First-principles data

r2SCAN on r2SCAN+rVV10 geometries run on a free-standing (101) film of 8 cation layers cut from polar orthorhombic (Pca21) ZrO2, polar axis c, with 3 HF taken up on each face per 37 Å² cell (remark: not checked against measurements) finished: bulk energy difference ΔE, parent phase minus monoclinic (P21/c) phase = 50.0 meV per cation
LDA on r2SCAN+rVV10 geometries run on freestanding (100)-oriented Hf0.5Zr0.5O2 thin film 2 cation layers thick, cut from the ferroelectric orthorhombic Pca2_1 phase, polar axis: c, cation order: alternating Hf/Zr planes, in-plane lattice: relaxed, areas: as cut, adsorbates: none, face labels: by as-cut polarization (remark: not checked against measurements) finished: bulk energy difference ΔE, parent phase minus monoclinic (P21/c) phase = 43.3 meV per cation
HSE06 on r2SCAN+rVV10 geometries run on a free-standing (101) film of 6 cation layers cut from polar orthorhombic (Pmn21) HfO2, indexed on a 3.4 × 5.1 × 3.8 Å cell, bare, faces named by its polarization as cut (remark: not checked against measurements) finished: bulk energy difference ΔE, parent phase minus monoclinic (P21/c) phase = 135.6 meV per cation